First-principles data

Formula; Functional; Total EPC strength λ; Electron mean free path at 300 K [nm]
B2 TaMo; DFT-PBEsol; 0.256; 17.02